First-principles data

hydroxylated anatase TiO2(001), with 4.7 terminal OH per nm², O atom (in C2H4O; bonded to C, and to Ti of the surface) of reacted MeCHO (turned into C2H5O2 (with OH from the slab, on Ti)), coverage 0.78 per nm² | r2SCAN+rVV10 (remark: the real surface's full reconstruction is left out; other products may be lower) | bond length O-C 1.41 Å | bond length O-Ti (to the surface) 1.78 Å | height above the adsorbate-free surface's top heavy atom 0.0 Å
α-cristobalite SiO2(101) surface with 4.9 OCH3 groups per nm², surface O atom (bonded to C and Si, and to Hf of the adsorbate; 0.8 Å below the adsorbate-free surface's top heavy atom) beside intact adsorbed HfCl4, at a coverage of 0.61/nm² | r2SCAN+rVV10 | bond length O-C 1.45 Å | bond length O-Si 1.66 Å | bond length O-Hf (to the adsorbate) 2.28 Å
hydroxylated bixbyite In2O3(111), with 3.4 bridging OH per nm², O atom (in CHO2; bonded to C, and to In of the surface; accepting an H bond from O; one of 2 alike) of reacted HCOOH (split into CHO2 (on In) and H (on O)), coverage 0.56 per nm² | r2SCAN+rVV10 (remark: other products may be lower) | bond length O-C 1.27 Å | bond length O-In (to the surface) 2.29 Å | hydrogen-bond length from H to its acceptor (accepted from O) 1.75 Å | height above the adsorbate-free surface's top heavy atom 0.5 Å